DFT results

When silver aluminum telluride (AgAlTe2) (I-42d) is calculated with LDA, the CBM effective mass is 0.10 m_0.
When an ultrathin sheet of Zn2AsBr is calculated with HSEsol, the valence band maximum below the vacuum level is 4.72 eV.
We ran PBE on Pt2NiPdSi4 (Pm) (1/1 SL) and found that its crystallographic density D_x is 9.541 g/cm3, its ⟨d_NN⟩ is 2.392 Å, its a-axis length is 5.508 Å, its b-axis length is 3.534 Å, its cell length c is 5.969 Å and its conventional unit-cell parameter β is 90.26 degrees.
We ran SevenNet-l3i5 (machine-learned potential) on HfNbVTiSi8 (Cm) (1 + 1 superlattice) and found that its cell volume per atom is 14.8 Å3/atom.
We ran PBEsol+D3(BJ) on an ultrathin sheet of BeSiCS (2L, θ = 180°, S atop S) and found that its density of states within about 0.2 eV of the Fermi energy is 0.081 states/eV per atom.
When Cd2MgZnTe4 (I-4) (1/1 SL) is calculated with PBEsol, the CBM effective mass is 0.10 m_0.
When YScAlInN4 (Cm) (1/1 SL) is calculated with LDA, the computed electronic band gap is 1.35 eV.
We ran PBEsol on Zn3S2Se (R3) and found that its cell volume per atom is 20.3 Å3/atom.